First-principles data

Q: What does r2SCAN+U give for Fe5Sb(PO4)6 (P1)?
A: The DOS effective mass md* of the conduction band is 18 m0, the conduction band effective density of states Nc at 300 K is 1.9e+21 cm^-3, the energy difference from the first conduction band to the next with the same spin is 0.01 eV, the exchange splitting between the conduction band minima of the two spin channels is 0.08 eV, the hole DOS mass mdh is 17 m0 and the VB effective density of states at 300 K is 1.8e+21 cm^-3.